{"formula": "Ba2MnSnO6", "sg": "P-3m1", "xc": "r²SCAN", "remark": "doubtful: it includes the strain energy of another functional's geometry", "ΔEf [eV per atom]": -2.4}
{"formula": "Hf4 S5 Se7 Zr2", "case": "two-dimensional crystal", "xc": "r²SCAN", "remark": "doubtful: it includes the strain energy of another functional's geometry", "ΔEf [eV per atom]": -1.7}
{"formula": "Cs2 F3 H3 Mn1", "sg": "Fmm2, orthorhombic", "xc": "revPBE", "remark": "doubtful: it includes the strain energy of another functional's geometry", "ΔEf [eV per atom]": -1.3}
{"formula": "fct CoPt", "xc": "LDA", "remark": "doubtful: it includes the strain energy of another functional's geometry", "ΔEf [eV per atom]": 0.0}
{"formula": "CuSn3O4", "sg": "I4mm", "case": "sheet, 1 layer", "xc": "MACE-MPA-0 (machine-learned potential)", "remark": "doubtful: it includes the strain energy of another functional's geometry", "ΔEf [eV per atom]": -1.2}
{"formula": "rutile MoO2", "sg": "P42/mnm", "xc": "rVV10", "remark": "doubtful: it includes the strain energy of another functional's geometry", "ΔEf [eV per atom]": -2.1, "experimental value": "formation enthalpy -130 kcal/mol (tetragonal, TiO2 type, 298 K)"}
{"formula": "Hf5 N6 Ti1", "sg": "P4/mmm, tetragonal", "xc": "PBE", "remark": "doubtful: it includes the strain energy of another functional's geometry", "ΔEf [eV per atom]": -1.7}
{"formula": "wurtzite GaAs", "sg": "P63mc", "xc": "SevenNet-0 (machine-learned potential)", "ΔEf [eV per atom]": -0.3, "experimental value": "GaAs (F-43m): formation enthalpy -17 kcal/mol (298 K)"}
{"formula": "Cd1 Hg1 S1 Se1", "sg": "P3m1, trigonal", "xc": "SCAN", "remark": "doubtful: it includes the strain energy of another functional's geometry", "ΔEf [eV per atom]": -0.4}
{"formula": "Mo2 S2 Se1 Te1", "sg": "Cm, monoclinic", "xc": "LDA", "remark": "doubtful: it includes the strain energy of another functional's geometry", "ΔEf [eV per atom]": -0.8}
{"formula": "Nb5 Ta3", "sg": "Pmmm, orthorhombic", "xc": "PET-OMat-S (machine-learned potential)", "ΔEf [eV per atom]": 0.0}
{"formula": "NiCu2", "sg": "I4/mmm", "xc": "PBE", "remark": "doubtful: it includes the strain energy of another functional's geometry", "ΔEf [eV per atom]": 0.0}